First-principles data

| Compound | Symmetry | Theory | Remark | Magnetization M [Bohr magnetons per atom] |
|---|---|---|---|---|
| Li2Fe(SO4)2 | P21/c | r²SCAN+U | - | 0.00 |
| Fe2TiO5 | Cmcm | r²SCAN+U+rVV10 | - | 0.00 |
| β-NiC2O4 | - | HSE06 | - | 0.00 |
| Lu2Ni2Al | No. 71 | r²SCAN+rVV10 | - | 0.00 |
| rock-salt SrO | Fm-3m | r²SCAN | - | 0.00 |
| CdInPSe | No. 160 | r²SCAN+rVV10 | - | 0.00 |
| NaSr8Mn15Sb16 | Cm | r²SCAN+rVV10 | the magnetic order is undecided | 0.13 |
| Tb5SiTe4 | No. 87 | r²SCAN+rVV10 | 4f moments left out | 0.00 |